DFT results

Within r²SCAN+rVV10, polar orthorhombic (Pca21) ZrO2 with Sc on 3.12% of the cation sites and F on 1.56% of the anion sites (stress-free, one quasi-random Zr31ScO63F cell, uniform polarization reversal with oxygen crossing the cation planes, through Pbcm) (remark: this method missed its lab check; real films switch at far lower fields) is found to have a forward intrinsic coercive field (maximum-slope estimate from the switching path) of 13.4 MV/cm and an intrinsic coercive field for backward switching, from the steepest slope of the energy path of 13.4 MV/cm.

the dissociation of adsorbed COOH into adsorbed CO2 and H on O-precovered Mo(110) (10.7 O atoms per nm²) (1.12 nm² of surface per periodic cell) was studied in rev-vdW-DF2 (remark: this method missed its lab check on clean surfaces' barriers; the layer rearranges into a lower form than its reference; the layer has a lower arrangement that the search missed; the barrier may be far too high, as the path may not begin at the reactant's lowest pose; the layer rearranges into a higher form than its reference, and a lower one may exist), where its reverse activation energy relative to the separately adsorbed products equals 1.20 eV.

Substitutional O on the N site in zinc blende BN (M_tot = 1 μ_B at q = 0, M_tot = 0 μ_B at q = -1) was studied in HISS (remark: one charge is never the lowest (negative U); such barriers missed their lab check, and real ones can be far lower), where its classical electron trapping barrier from configuration-coordinate potential energy curves, defect charge 0 before capture equals 0.31 eV, its E_b (Marcus), electron capture, q = 0 equals 0.14 eV and its non-radiative hole-capture barrier by Marcus theory, starting from charge state -1 equals 2.35 eV.

Substitutional Sb on the Ti site in tetragonal perovskite BaTiO3 was studied in r²SCAN with HSE06 band edges (remark: the perfect host is probably unstable at 0 K; this method missed its lab check), where its most positive stable charge state equals 1 e and its lower end of the stable charge-state range equals 0.00 e.

Within ωB97X-D3(BJ), gaseous TaMeCl⁺ (triplet, cation of: chloro(methyl)tantalum) is found to have a d(Ta–C) of 2.059 angstrom, a d(Ta–Cl) of 2.200 angstrom and a C–Ta–Cl valence angle of 115 degrees.

gaseous Nb(NtBu)Cl (name: (tert-butylimido)chloroniobium) was studied in r²SCAN-D4//ωB97X-D3(BJ) (remark: the singlet is spin-contaminated, so the true gap is probably about twice this), where its singlet–triplet electronic energy gap (E_S − E_T) equals 0.22 eV.

Within DFT (r2SCAN), a Zn atom (bonded to 4 O; 2.97 Å from the defect) at an O vacancy holding one H (charge +1; as H on metal; the missing O was bonded to 1 In, 1 Ga and 2 Zn; nearest metals Ga at 1.7 Å, In at 2.2 Å, Zn at 2.9 Å, Zn at 3.0 Å and Zn at 3.0 Å) in amorphous In-Ga-Zn-O (In:Ga:Zn = 3:1:2) (remark: such values missed their lab check; a learned potential made the glass; includes a lasting rearrangement of the glass) is found to have a ⁶⁷Zn NMR quadrupolar coupling parameter C_Q of 27.7 MHz and an asymmetry parameter of the nuclear quadrupole interaction of 0.43.

the gas-phase dissociative ionization e⁻ + P2 → P⁺ + P + 2 e⁻ (parent molecule: diphosphorus) was studied in B2GP-PLYP-D3(BJ)//ωB97X-D3(BJ) (remark: not checked against measurements), where its 0 K thermochemical limit for the reaction equals 15.22 eV.

the reaction CCHCCHC* → CHCCHC* + C* on Ru(10-11) was studied in harmonic transition-state theory on optB88-vdW//rev-vdW-DF2 (remark: the same calculation in rev-vdW-DF2 missed its lab check on barriers), where its log10 of the forward rate constant in s⁻¹ at 200 °C equals 7.4, its log10 of the forward rate constant in s⁻¹ at 300 °C equals 8.4, its log10 of the forward rate constant in s⁻¹ at 400 °C equals 9.1 and its log10 k_b (s⁻¹ per site, unit coverages) at 300 °C equals 1.7.

The reaction OH* + MeSH → SMe* + H2O (MeSH = methanethiol) on amorphous SiO2 with 4.1 OH/nm² (supercell area 1.45 nm², p_gas = 10 Pa) was studied in transition-state theory on r²SCAN+rVV10 (remark: this method missed its lab check on sticking probabilities; one patch of a glass that a learned potential made; the adsorbed and transition states count from slightly different forms of the surface; the reference surface relaxed to a lower form; the slab has a lower form), where its log10 of the net turnover frequency in s⁻¹ at 150 °C, neglecting competing reactions equals -13.3, its log10 of the net turnover frequency in s⁻¹ at 250 °C, neglecting competing reactions equals -10.9, its log10 of the net turnover frequency in s⁻¹ at 350 °C, neglecting competing reactions equals -9.2 and its log10 of the net turnover frequency in s⁻¹ at 450 °C, neglecting competing reactions equals -8.0.

Within B2GP-PLYP-D3(BJ)//ωB97X-D3(BJ), the gas-phase dissociation TeH(NEtMe) → TeH + NEtMe (remark: not checked against measurements) is found to have a D_0 of 1.65 eV.

Within DFT (r2SCAN), an H atom (neighbours In at 1.99 Å (which has 5 O), In at 2.08 Å (4 O); nearest O at 2.54 and 2.71 Å) at an O vacancy holding one H (charge +1; as H on metal; the missing O was bonded to 3 In; nearest metals In at 2.1 Å, In at 2.2 Å, In at 2.4 Å, In at 3.1 Å and In at 3.2 Å) in amorphous In-Ga-Zn oxide (In:Ga:Zn = 4:2:3) (remark: such values missed their lab check, which had only other elements; a learned potential made the glass) is found to have a C_Q(²H) of 0.023 MHz and an asymmetry parameter of the nuclear quadrupole interaction of 0.88.